Simulation summary

Ge(110):H (1 H per top Ge), etch step (*Ge)(*GeH)2GeH + Cl2(g) → (*Ge)(*GeH)GeHCl + *GeHCl (Cl2 breaking the Ge-Ge chain bond), lateral cell size: 1.36 nm²; r2SCAN+rVV10; ZPE correction to ΔE_rxn (product relative to separated reactants) 0.06 eV
α-AlF3(01-12) at its fivefold-coordinated site, ligand transfer F* + CCl4 → Cl* + CFCl3, which hands Cl to a top Al atom (originally bonded to 5 F), in-plane supercell area: 1.92 nm2; r2SCAN+rVV10 (remark: the ligand ends on another atom); zero-point energy correction to the reaction energy, from separated reactants to separated products 0.02 eV